Computed values

- orthorhombic In8P6AsSb in #38, neutral Sb_In (next to 1 As, 2 P and 1 Sb), relative to the pure elements, supercell of 32 atoms: r2SCAN meta-GGA formation energy 2.24 eV
- monoclinic La3Y2ScTe6 in #12, neutral Te_Y, relative to the pure elements, supercell of 36 atoms: DFT (PBEsol) formation energy 2.18 eV
- monoclinic K4AgAuP2 in #12, neutral Au_i, relative to the pure elements, supercell of 32 atoms: SG4 (remark: doubtful) formation energy 1.47 eV
- tetragonal Pd2CuSn in #123, neutral Vac_Pd (next to 4 Cu, 4 Pd and 4 Sn), relative to the pure elements, supercell of 32 atoms: DFT (PBEsol) formation energy 1.42 eV
- tetragonal HfNi4Si2 in #136, neutral Ni_Si, relative to the pure elements, supercell of 28 atoms: HSE06 hybrid DFT (remark: doubtful: it includes the strain energy of another functional's geometry) formation energy 2.36 eV
- trigonal InGa5AsSb5 in #156, neutral Vac_Sb (site 5 of 5), relative to the pure elements, supercell of 36 atoms: DFT (PBEsol) (remark: doubtful: this method may have relaxed the cell to another structure than the given one) formation energy 1.28 eV
- orthorhombic ordered InP0.75As0.25 in #25, neutral Vac_In (next to 4 P), relative to the pure elements, supercell of 32 atoms: BEEF-vdW (remark: doubtful: it includes the strain energy of another functional's geometry) formation energy 3.94 eV
- monoclinic PbSnO3 in #15, neutral Vac_O (site 2 of 3), relative to the pure elements, supercell of 40 atoms: GAM (remark: doubtful: it includes the strain energy of another functional's geometry) formation energy 3.13 eV